First-principles data

InTa3 [P4/mmm], under uniaxial strain of +2.4% in the [001] direction, other dimensions fixed
functional: PBEsol
bulk resistivity at room temperature: 28.0 uOhm cm

Ti2NP [R3m]
functional: PBEsol
remark: doubtful
bulk resistivity at room temperature: 19.2 uOhm cm